DFT results

DFT-PBEsol run on Ga1 Ni2 Si1 (space group No. 123) finished: electronic density of states near the Fermi level (within about 0.2 eV) = 0.242 states/eV per atom, average Fermi velocity = 7.751 10⁵ m/s, Hill-averaged shear modulus GH = 50.40 GPa, isotropic Young's modulus in the Voigt–Reuss–Hill (VRH) scheme = 138.1 GPa, c11 = 225.6 GPa, c12 = 165.7 GPa
EAM (force field) run on TaPt8 (space group I4/mmm), +1.6% uniaxial strain along [100], other dimensions held (remark: without LO-TO splitting) finished: highest Γ-point phonon frequency = 140 cm⁻¹